DFT results

Task: estimate the r2SCAN+rVV10 result for the etch step (*O)2HfF2 + HF(g) + H2O(g) → (*O)HfF3 + *OH + H2O(g) (HF breaking the Hf-O back bond, with H2O as the proton's relay; once the site has reacted with 1 HF; Hf in place of the reacting Si atom; the site also has a dative bond to *OH) on SiO₂(101) surface in the α-cristobalite phase with a silanol number of 4.9 OH/nm² (single silanols) (cell area 1.63 nm²) (remark: the saddle may be that of another motion).
Answer: zero-point correction to the activation barrier (from an intermediate) 0.01 eV and transition-state ZPVE relative to that of the separated reactants 0.19 eV

Task: estimate the r2SCAN+rVV10 result for the reaction Ge2H6(g) → Ge2H5* + H* (dissociative adsorption) at the two atoms of one dimer (bare Ge and bare Ge) on H/Ge(001)-(2×1), H-covered everywhere but the reaction site (2.56 nm² supercell).
Answer: ZPE correction to the activation barrier, relative to the adsorbed state -0.04 eV, change in the transition-state energy on including ZPE, versus separated reactants -0.03 eV, ΔE_ZPE of adsorption, prior to reaction 0.01 eV and ΔZPE of reaction (separated reactants → product) 0.03 eV

Task: estimate the r2SCAN+rVV10 result for the etch step PF3(g) → F (on 1 Ti) + PF2 (on 1 O and 1 Ti) (PF3 breaking its P-F bond) on bare (110) surface of rutile TiO₂ (1.15 nm² supercell) (remark: sensitive to the slab's thickness).
Answer: ZPE correction to the activation energy from the adsorbed state -0.03 eV, difference in zero-point vibrational energy between the transition state and the separated reactants -0.01 eV, zero-point vibrational energy correction to the adsorption energy before reaction 0.02 eV and ΔZPE of reaction (separated reactants → product) 0.03 eV

Task: estimate the r2SCAN+rVV10 result for the reaction SiH2I2(g) → SiH2I* + I* (dissociative adsorption) at two neighbouring rebonded atoms at a step's foot (bare Si and bare Si) on stepped silicon (001)-(2×1) surface, rebonded SB edge structure, all other surface sites capped by H (4.73 nm² supercell).
Answer: ZPE correction to the activation barrier, relative to the adsorbed state 0.00 eV, change in the transition-state energy on including ZPE, versus separated reactants -0.01 eV, ΔE_ZPE of adsorption, prior to reaction -0.01 eV and ΔZPE of reaction (separated reactants → product) 0.02 eV

Task: estimate the r2SCAN+rVV10 result for the reaction N-SiCl3* + N2H4 → N-SiCl2(NHNH2)* + HCl (co-reactant's ligand exchange; following N-H* + SiCl4 → N-SiCl3* + HCl; the grafted Si is bonded to one NH of the surface) on β-Si₃N₄(0001) bearing 6.0 NH₂ groups and 6.0 NH groups per nm² (1.50 nm² supercell).
Answer: ZPE correction to the activation barrier, relative to the adsorbed state -0.06 eV, change in the transition-state energy on including ZPE, versus separated reactants 0.08 eV and ΔE_ZPE of adsorption, prior to reaction 0.14 eV

Q: What does r2SCAN+rVV10 give for the reaction Be (adatom) + Ga (top layer) → Be (top layer) + Ga (adatom) (an adatom's exchange into the top layer) on bare GaN(112̄0) surface (1.14 nm² supercell)?
A: The ΔE_ZPE of activation is -0.03 eV and the ZPE contribution to the reaction energy ΔE is 0.02 eV.

Task: estimate the r2SCAN+rVV10 result for the reaction SiH2CH3* → SiH(CH3)* + H* (decomposition of an adsorbed fragment; the group's H moves to a surface Si atom that is three or more bonds from its site, and its Si atom bonds to a surface Ge atom that is two bonds from its site) at the two atoms of one dimer (Si-SiH2CH3 and Si-H) on otherwise clean Si0.5Ge0.5(001)-2×1, strained to the lattice of Si (−2.0%) (2.36 nm² cell) (remark: a structure isn't fully relaxed; one random arrangement of the alloy).
Answer: zero-point contribution to the forward activation energy, from the start of the path -0.11 eV

Q: What does r2SCAN+rVV10 give for the reaction F* + H* → HF(g) (recombinative desorption) at an atom of a step's edge and the lower terrace's nearest (Si-F and C-H) on 4H-polytype SiC, (0001̄) surface with bilayer steps, remaining dangling bonds terminated by H (2.62 nm² supercell) (remark: the saddle may be that of another motion)?
A: The ΔE_ZPE of activation is -0.08 eV.

Q: What does r2SCAN+rVV10 give for the reaction BH2* → BH* + H* (decomposition of an adsorbed fragment; the group's H moves to a surface Si atom that is three or more bonds from its site, and its B atom bonds to a surface Si atom that is two bonds from its site) at the two atoms of one dimer (Si-BH2 and Si-H) on otherwise clean Si(001)-2×1 with one P atom in the nearest like top site not bonded to the site (2.36 nm² supercell) (remark: a bare dimer is flat rather than buckled in some state; its electronic state is in doubt; the surface rearranged as it relaxed)?
A: The ΔE_ZPE of activation is -0.12 eV.

Task: estimate the r2SCAN+rVV10 result for the etch step *MgBr + HBr(g) → *MgBr-Br + H (on 1 O) (HBr splitting its H-Br bond; once the site has reacted with 1 HBr) on bare MgO(100) (1.41 nm² cell).
Answer: zero-point energy correction to the barrier relative to the adsorbed reactant -0.01 eV, transition-state ZPVE relative to that of the separated reactants 0.01 eV and ΔZPE_ads (before reaction) 0.02 eV

Q: What does r2SCAN+rVV10 give for the reaction H* + H* → H2(g) (recombinative desorption) at two bonded surface atoms (Al-H and N-H) on AlN (112̄0) surface, otherwise clean (1.07 nm² supercell)?
A: The ΔE_ZPE of activation is -0.10 eV and the ZPE(separated products) − ZPE(initial state) is -0.20 eV.

Q: What does r2SCAN+rVV10 give for the reaction MoCl3* → MoCl2* + Cl* (further dissociation; following MoCl5 → MoCl4* + Cl* and then MoCl4* → MoCl3* + Cl*; the grafted Mo is bonded to three Mo of the surface) on Mo(110) surface, no adsorbates or surface termination groups (1.12 nm² supercell)?
A: The ΔE_ZPE of activation is -0.02 eV and the ZPE contribution to the reaction energy ΔE is 0.00 eV.

Task: estimate the r2SCAN+rVV10 result for the reaction O-H* + SiHCl3 → O-SiHCl2* + HCl (first ligand exchange) on amorphous InGaZnO₄ with 6.9 × 10¹⁴ OH groups/cm² (cell area 1.16 nm²) (remark: one patch of a glass that a learned potential made; other bonds change too).
Answer: ZPE correction to the activation energy relative to the adsorbed state -0.01 eV

Task: estimate the r2SCAN+rVV10 result for the reaction O-H* + Si(OEt)4 → O-Si(OEt)3* + EtOH (first ligand exchange) on hydroxylated α-Al₂O₃(0001) surface (15.3 bridging OH nm⁻²) (1.37 nm² supercell) (remark: the saddle covers only part of the step).
Answer: ZPE correction to the activation barrier, relative to the adsorbed state -0.03 eV and change in the transition-state energy on including ZPE, versus separated reactants -0.04 eV

Q: What does r2SCAN+rVV10 give for the reaction NH2* + H2O2 → OOH* + NH3 (surface group's replacement) on amorphous Si2N2O with 1.7 NH2, 3.4 OH and 3.4 NH per nm² (1.18 nm² cell) (remark: one patch of a glass that a learned potential made)?
A: The ZPE correction to the activation barrier, relative to the adsorbed state is 0.05 eV, the change in the transition-state energy on including ZPE, versus separated reactants is 0.13 eV and the ΔE_ZPE of adsorption, prior to reaction is 0.09 eV.

Task: estimate the r2SCAN+rVV10 result for the reaction O-Hf(C5H5)(NMe2)2* + H2O → O-Hf(C5H5)(NMe2)(OH)* + HNMe2 (co-reactant's ligand exchange; following O-H* + HfCp(NMe2)3 → O-Hf(C5H5)(NMe2)2* + HNMe2; the grafted Hf is bonded to two O of the surface) on hydroxylated m-ZrO₂(1̄11) with 4.5 bridging OH groups per nm² (1.33 nm² supercell).
Answer: ZPE correction to the activation barrier, relative to the adsorbed state -0.05 eV, change in the transition-state energy on including ZPE, versus separated reactants 0.06 eV, ΔE_ZPE of adsorption, prior to reaction 0.11 eV and ΔZPE of reaction (separated reactants → separated products) 0.08 eV